Computed values

With revTPSS, we obtain for IrSe2 (Pnma) a calculated direct band gap of 0.56 eV.

With optB88-vdW, we obtain for lithium hydride (LiH) (Fm-3m) a calculated direct band gap of 3.32 eV.

With PBE0, we obtain for praseodymium scandate (PrScO3) (Pnma) (at the r2SCAN geometry) (remark: 4f levels left out) a calculated direct band gap of 6.84 eV. When it is measured, the band gap is 4.74 eV.

Calculations on barium indium selenide (Ba2In2Se5) (Pbca) (cell and ions relaxed in r2SCAN+rVV10) with r²SCAN0 yield a calculated direct band gap of 3.31 eV.

With B3LYP, we obtain for CdI2-type cobalt(II) iodide (remark: it relaxed far from the starting structure) a calculated direct band gap of 2.89 eV.

With r²SCAN+rVV10, we obtain for langasite-type STGS a calculated direct band gap of 4.78 eV.

With r²SCANh, we obtain for 2-manganese tetraphosphide (P-1) a calculated direct band gap of 1.46 eV. When MnP4 (monoclinic 8-layer (8L), C2/c) is measured, the band gap is 0.28 eV (single crystal, thermal gap, twice the resistivity activation energy, resistivity vs temperature).

Calculations on potassium palladium selenide (K2PdSe10) (Pbam) with revPBE+D3 yield a calculated direct band gap of 0.55 eV.

Calculations on As2O5 (P212121) with r²SCANh yield a calculated direct band gap of 3.61 eV.

With GLLB-SC, we obtain for alpha-silver orthovanadate (at the r2SCAN geometry) a calculated direct band gap of 2.26 eV.

Calculations on orthorhombic potassium thioantimonate with PBE+D3 yield a calculated direct band gap of 2.19 eV.

Calculations on strontium indate (SrIn2O4) (Pnma) (at the r2SCAN geometry) with PBE0 yield a calculated direct band gap of 4.23 eV. Experiment gives SrIn2O4 (Pnma) a band gap of 3.6 eV (tunnel structure).

With HSEsol, we obtain for zinc-blende silicon carbide a calculated direct band gap of 5.69 eV. As measured, it has a smallest direct gap of 6.0 eV (3C, 298 K).

With PBE0, we obtain for As1 Br1 Hg3 S4 (P6_3mc) (at the r2SCAN geometry) a calculated direct band gap of 3.27 eV.

Calculations on scheelite-type lead molybdate with PBE0 yield a calculated direct band gap of 4.83 eV.

Calculations on tetragonal TlS (I4/mcm) (on the r2SCAN+rVV10 structure) with TASK yield a calculated direct band gap of 1.75 eV. Measurements on TlS (TlS II, α-NaFeO2 type, R-3m) find an optical gap of 1.0 eV (298 K, high-pressure phase retained at ambient pressure, uncertainty 0.1 eV, optical absorption).

Calculations on cesium terbium cadmium selenide (CsTbCdSe3) (Cmcm) with rev-vdW-DF2 (remark: 4f levels left out) yield a calculated direct band gap of 1.99 eV. Experimentally, it has a band gap of 2.6 eV (single crystal, (001) face).

With r²SCAN0, we obtain for orthorhombic iodine (cell and ions relaxed in r2SCAN+rVV10) a calculated direct band gap of 2.80 eV. Experimentally, it has a band gap of 1.3 eV.

With BEEF-vdW, we obtain for cesium tin iodide (CsSnI3) (Pnma) (remark: it relaxed far from the starting structure) a calculated direct band gap of 1.11 eV.

With HSE06, we obtain for c-Zr3N4 (I-43d) a calculated direct band gap of 1.56 eV. Experimentally, it has a band gap of 1.6 eV (cubic Th3P4 type, direct; spectroscopy combined with theory, soft X-ray spectroscopy).

Calculations on rock-salt BaO (Fm-3m) with r²SCANh yield a calculated direct band gap of 3.11 eV. As measured, it has a smallest direct gap of 3.98 eV (NaCl type, single crystal, 2 K, direct gap at X point).

Calculations on thallium tin sulfide (Tl2SnS3) (C2/m) with r²SCAN+D3 yield a calculated direct band gap of 1.14 eV. In experiments on Tl2SnS3 (C2/m), the band gap is 1.44 eV (monoclinic).

With r²SCANh, we obtain for corundum-type rhodium(III) oxide (at the r2SCAN geometry) a calculated direct band gap of 2.19 eV. As measured, Rh2O3 (III, Pbca) has a band gap of 1.2 eV.

Calculations on alpha-lithium zinc phosphate with B3LYP yield a calculated direct band gap of 6.45 eV.